Calculations on WMo₃O₁₂ (Pm) with rVV10 yield a smallest first-neighbour distance of molybdenum of 1.688 Å and a longest Mo bond length in the first coordination shell of 2.165 Å.

Calculations on bcc Au with EAM (force field) yield an elastic stiffness c11 of 148.7 GPa, an elastic stiffness c12 of 156.7 GPa and an elastic stiffness c44 of 53.32 GPa.